DFT results

Q: What does r2SCAN give for Hf$_2$CN [#25]?
A: The average DOS within approximately ±0.4 eV of the Fermi level is 0.188 states/eV per atom.

Q: What does LDA give for EuSrTi$_2$O$_6$ [#121]?
A: The net magnetization is 0.7 μB/atom.